Calculated properties

| Formula | Case | Method | Result |
|---|---|---|---|
| ScSbSeSTe | 2D slab | DFT (PBE) | formation energy from the elements -0.9 eV atom⁻¹ |
| Cr2I2ClBr3 | sheet | DFT (PBE) | hole eff. mass (directional harmonic avg.) 5.880 m_e; highest spin moment of any atom 2.794 Bohr magnetons |